First-principles data

CaNiIr2Ga4 [R-3m]
functional: DFT (r2SCAN)
orbital-resolved DOS at E<sub>F</sub> for Ca 3d (eV⁻¹ per Ca atom): 0.45
orbital-resolved DOS at E<sub>F</sub> for Ni 3d (eV⁻¹ per Ni atom): 0.65
orbital-resolved DOS at E<sub>F</sub> for Ir 5d (eV⁻¹ per Ir atom): 0.63
orbital-resolved DOS at E<sub>F</sub> for Ga 4s (eV⁻¹ per Ga atom): 0.059
orbital-resolved DOS at E<sub>F</sub> for Ga 4p (eV⁻¹ per Ga atom): 0.30

Hf<sub>2</sub>Zr [#139]
functional: DFT (r2SCAN)
formation energy per atom: 0.08 eV/atom

MgNi2O3 [P-3m1]
functional: r2SCAN+U
m<sub>e</sub>* (DOS): 6.0 m_0
effective conduction band density of states (300 K): 3.7e+20 cm^-3
energy of the next same-spin conduction band above the lowest conduction band: 0.26 eV
effective mass of a hole (m*<sub>h</sub>): 2.7 m_0
m<sub>dh</sub>*: 4.8 m_0
effective density of states in the valence band at 300 K: 2.6e+20 cm^-3

Rb<sub>3</sub>Be<sub>2</sub>F<sub>8</sub> [#166]
functional: hybrid DFT (HSE06)
calculated single-spin-channel band gap: 9.92 eV

ordered Hf<sub>0.25</sub>Ti<sub>0.75</sub>Fe [#123]
functional: DFT (r2SCAN)
nearest-neighbour Ti–Fe distance: 2.56 angstrom
nearest-neighbour Hf–Fe distance: 2.61 angstrom

Cs<sub>2</sub>InSn<sub>2</sub>Br<sub>7</sub> [#139]
functional: r2SCAN+rVV10 shifted to the HSE06 gap
n(0): 2.28
ε<sub>inf</sub>: 5.22
optical constant n at 589 nm: 2.55
zero-frequency electronic birefringence Δn(0): 0.221
Δn at 589 nm: 0.301
direct absorption edge (α = 1 μm⁻¹): 1.43 eV

PmYNb<sub>2</sub>O<sub>8</sub> [#82]
functional: DFT (r2SCAN)
m<sub>e</sub>* (DOS): 9.1 m_0
effective conduction band density of states (300 K): 6.9e+20 cm^-3
energy of the next conduction band above the lowest one: 0.04 eV
effective mass of a hole (m*<sub>h</sub>): 2.9 m_0
m<sub>dh</sub>*: 6.1 m_0
effective density of states in the valence band at 300 K: 3.8e+20 cm^-3

CaYIn<sub>2</sub> [#123]
functional: DFT (r2SCAN)
electric field gradient V<sub>zz</sub> at Ca: -0.37 ×10²¹ V/m²
η<sub>Q</sub>(Ca): 0.00
magnitude of the Ca quadrupole coupling constant: 0.361 MHz
position of the highest-frequency peak in the calcium NQR spectrum: 0.077 MHz
electric field gradient V<sub>zz</sub> at Y: 2.64 ×10²¹ V/m²
η<sub>Q</sub>(Y): 0.00

Tl<sub>2</sub>FeCrF<sub>6</sub> [#139]
functional: r2SCAN+U
mean atomic volume: 15.1 Å³/atom

Fr<sub>2</sub>TlScF<sub>6</sub> [#225]
functional: DFT (r2SCAN)
elastic constant C<sub>11</sub>: 69.1 GPa
elastic constant C<sub>12</sub>: 22.5 GPa
elastic constant C<sub>44</sub>: 11.0 GPa

Hf7ZrO16 [P-1]
functional: DFT (r2SCAN)
elastic constant C<sub>45</sub>: 8.8 GPa
elastic constant C<sub>46</sub>: -14.6 GPa
elastic constant C<sub>56</sub>: 11.1 GPa

RbH<sub>3</sub>Te [#58]
functional: DFT (r2SCAN)
energy above the convex hull: 24 meV per atom
E<sub>coh</sub>: 2.39 eV/atom
calculated density: 3.32 g/cm3
SOC-corrected formation energy: -0.384 eV/atom